PBEsol predicts that AgTaO3 in Pm-3m has a hole mass (harmonic mean over directions) of 1.598 m_e. PET-OMAD-S (machine-learned potential) predicts that Hg₃S₂Se in No. 156 has a bulk modulus of 54 GPa.